Calculated properties

Ti₂I₃Br [Pmn2₁, orthorhombic] was studied in r2SCAN+U+rVV10, where its mh* along a equals 3.7 m₀ and its mh* along b equals 8.6 m₀.

AmTeO₅ [P1̄, triclinic] was studied in r²SCAN, where its hole effective mass at 8° from [110] equals 3.4 m₀ and its hole effective mass at 10° from [11̄0] equals 9.7 m₀.

RaPbCl₄ [P4/mmm, tetragonal] was studied in r2SCAN+rVV10, where its hole effective mass mh* in the (001) plane equals 1.4 m₀ and its hole mass parallel to the c-axis equals 2.2 m₀.

K2Te2O5 [P21/c] was studied in r²SCAN, where its mh* along b equals 2.0 m₀, its effective mass of holes in the [101] direction equals 2.2 m₀ and its hole effective mass at 20° from [101̄] equals 4.2 m₀.

Rb₂NiAs₂ [Cmcm, orthorhombic] was studied in r2SCAN+rVV10, where its hole mass parallel to the c-axis equals 0.71 m₀.

Within r2SCAN+rVV10, SrPuCl4 [C2/c] is found to have a hole mass parallel to the c-axis of 18 m₀.

Cs2PtI4 [I4/mmm] was studied in r2SCAN+rVV10, where its hole effective mass mh* in the (001) plane equals 6.0 m₀ and its hole mass parallel to the c-axis equals 2.5 m₀.

C₁₁H₉N₃ [P1̄, triclinic] was studied in r2SCAN+rVV10, where its hole effective mass at 8° from [11̄1̄] equals 13 m₀ and its hole effective mass at 9° from [11̄1] equals 14 m₀.